Calculated properties

| Crystal | Space group | Case | Theory | Remark | Result |
|---|---|---|---|---|---|
| ordered Hf0.5Zr0.5O2 | P-4m2, #115 | Bi atom occupying a Hf lattice site (Bi_Hf), dopant: Bi, 12.5% | DFT (PBEsol) | - | total spin moment ms of the cell 1 Bohr magnetons; largest on-site spin moment 0.122 Bohr magnetons |
| KCl | - | neutral Cl-site vacancy (V_Cl), calculated in a cell of 32 atoms | B3LYP | doubtful | total spin moment ms of the cell 1 Bohr magnetons |
| ZnSiO3 | Cm, #8 | neutral Si-site vacancy (V_Si) (4-fold site), calculated in a cell of 30 atoms | DFT (r2SCAN) | - | total spin moment ms of the cell 4 Bohr magnetons; largest on-site spin moment 0.611 Bohr magnetons |
| NiBr2 | - | S atom occupying a Br lattice site (S_Br) in a sheet, on 1 of 24 sublattice sites | DFT (LDA) | - | total spin moment ms of the cell 23 Bohr magnetons; largest on-site spin moment 1.304 Bohr magnetons |
| GaAlNP | P3m1 | neutral P vacancy (next to 1 Al and 3 Ga), under -1% of biaxial strain in the (0001) plane (on the ordered crystal's own axes), 32-atom cell | DFT (PBE) | doubtful | total spin moment ms of the cell 0.306 Bohr magnetons; largest on-site spin moment 0.052 Bohr magnetons |
| sillimanite (Al2SiO5) | Pnma, #62 | Cr atom occupying a Si lattice site (Cr_Si), on 1 of 4 sublattice sites | DFT (PBEsol) | - | total spin moment ms of the cell 2 Bohr magnetons; largest on-site spin moment 1.402 Bohr magnetons |
| Zn2SnGeN4 | Pc, #7 | C atom occupying a N lattice site (C_N) (site 3 of 4), dopant: C, 6.25% | DFT (PBE) | - | total spin moment ms of the cell 0.979 Bohr magnetons; largest on-site spin moment 0.231 Bohr magnetons |
| SnGeP4O14 | P1, #1 | Si atom occupying a P lattice site (Si_P) (site 3 of 4), dopant: Si, 25% | revPBE | - | total spin moment ms of the cell 1 Bohr magnetons; largest on-site spin moment 0.286 Bohr magnetons |